Computed values

[r²SCAN] Cr at a Σ = 13 (431)[1̄11] symmetric tilt GB in body-centred cubic Mo, substitutional at the most compressed Mo site, one solute per 1.01 nm² (remark: this method missed its lab check): segregation energy from a substitutional site in bulk Mo (negative if bound) = -0.49 eV